Calculated properties

formula, system, method, remark, thermochemical threshold energy at 0 K [eV]
Br⁻ production by DEA to gas-phase BFBr with BF as the neutral fragment, -, B2GP-PLYP-D3(BJ)//ωB97X-D3(BJ), not checked against measurements, -1.11
the gas-phase dissociative ionization e⁻ + SnCl2(NEtMe) → SnCl(NEtMe) + Cl⁺ + 2 e⁻, -, PBE0-D3(BJ)//ωB97X-D3(BJ), not checked against measurements, 15.30
electron-attachment-induced OH loss from gas-phase GeH2(OH) giving GeH2⁻, -, B2GP-PLYP-D3(BJ)//ωB97X-D3(BJ), not checked against measurements, 2.17
the gas-phase dissociative ionization e⁻ + CrS2 → CrS⁺ + S + 2 e⁻, -, r²SCAN-D4//ωB97X-D3(BJ), not checked against measurements, 11.49
gas-phase ion-pair formation e⁻ + Al(vinyl)3 → Al(vinyl)2⁺ + C2H3⁻ + e⁻, -, r²SCAN-D4//ωB97X-D3(BJ), not checked against measurements, 9.56
gas-phase dissociative electron attachment e⁻ + GaMe3(NMe3) → GaMe3⁻ + NMe3, -, ωB97M-V//ωB97X-D3(BJ), not checked against measurements, 1.08
the gas-phase dissociative ionization e⁻ + Mg(allyl)2 → Mg(allyl) + allyl⁺ + 2 e⁻, -, CCSD(T)//ωB97X-D3(BJ), not checked against measurements, 10.32
gas-phase dissociative electron attachment e⁻ + Ti(NMe2)2(OH)2 → Ti(NMe2)2(OH) + OH⁻, -, PBE0-D3(BJ)//ωB97X-D3(BJ), not checked against measurements, 3.09
gas-phase dissociative electron attachment e⁻ + disilazane → SiH3NHSiH2⁻ + H, -, PBE0-D3(BJ)//ωB97X-D3(BJ), not checked against measurements, 2.37
the gas-phase dissociative electron attachment e⁻ + ZnH(OMe) → Zn(OMe) + H⁻, -, ωB97M-V//ωB97X-D3(BJ), not checked against measurements, 2.72
fragmentation of a free AgBr molecule into the Ag⁻ anion and atomic bromine upon electron capture, -, CCSD(T)//ωB97X-D3(BJ), "not checked against measurements; includes a large, rough spin-orbit shift", 1.47
gas-phase dissociative electron attachment e⁻ + AcOnBu → CH3C(O)OCH2 + nPr⁻, parent molecule: butyl acetate, PBE0-D3(BJ)//ωB97X-D3(BJ), not checked against measurements; a structure keeps a stray imaginary mode, 3.78
the gas-phase dissociative ionization e⁻ + ZnF(NH2) → Zn(NH2) + F⁺ + 2 e⁻, -, B2GP-PLYP-D3(BJ)//ωB97X-D3(BJ), not checked against measurements, 22.74
gas-phase ion-pair formation e⁻ + MoCpMe(CO)3 → MoMe(CO)3⁺ + Cp⁻ + e⁻, -, PBE0-D3(BJ)//ωB97X-D3(BJ), not checked against measurements, 9.65
gas-phase dissociative electron attachment e⁻ + Ni(PMe3) → Ni⁻ + PMe3, -, ωB97M-V//ωB97X-D3(BJ), "not checked against measurements; unsure, as CCSD(T) disagrees; the double hybrid and the other functionals disagree; a ground state's spin is unsure", 0.02
gas-phase ion-pair dissociation e⁻ + IrOBr4 → IrOBr3⁺ + Br⁻ + e⁻, -, CCSD(T)//ωB97X-D3(BJ), not checked against measurements; some of this molecule's thresholds have a large triples correction, 7.10
gas-phase electron-impact dissociative ionization SiCl3Br + e⁻ → Br⁺ + SiCl3 + 2e⁻, -, CCSD(T)//ωB97X-D3(BJ), not checked against measurements, 15.59
dissociative ionization of gaseous Ir(SiH3)(CO)4 by electron impact to give Ir(SiH3)(CO)3 + CO⁺ + 2 e⁻, -, r²SCAN-D4//ωB97X-D3(BJ), not checked against measurements, 15.24
gas-phase dissociative ionization e⁻ + SiH2(OiPr) → SiH2 + OiPr⁺ (rearranged) + 2 e⁻, -, B2GP-PLYP-D3(BJ)//ωB97X-D3(BJ), not checked against measurements, 9.48
Ru(CO)2(NH3)⁺ + CO + 2e⁻ channel in electron ionization of gas-phase Ru(CO)3(NH3), -, r²SCAN-D4//ωB97X-D3(BJ), not checked against measurements, 8.67
the gas-phase dissociative electron attachment e⁻ + Fe(CO)4(CNMe) → Fe(CO)4 + CNMe⁻ (as loosely held pieces), CNMe: methyl isocyanide, ωB97M-V//ωB97X-D3(BJ), not checked against measurements; far from the other functionals; the double hybrid and the other functionals disagree; a ground state's spin is unsure, 1.80
polar dissociation of an isolated W(CO)2(NO) molecule to W(CO)2⁺ and NO⁻ by electron impact, -, ωB97M-V//ωB97X-D3(BJ), "not checked against measurements; unsure, as CCSD(T) disagrees; a ground state's spin is unsure", 9.94
gas-phase dissociative ionization e⁻ + BCl3(NCMe) → BCl2(NCMe)⁺ + Cl + 2 e⁻, NCMe: acetonitrile, ωB97M-V//ωB97X-D3(BJ), not checked against measurements, 9.99
gas-phase dissociative electron attachment e⁻ + Sn(vinyl)4 → Sn(vinyl)3 + C2H3⁻, -, B2GP-PLYP-D3(BJ)//ωB97X-D3(BJ), not checked against measurements, 2.67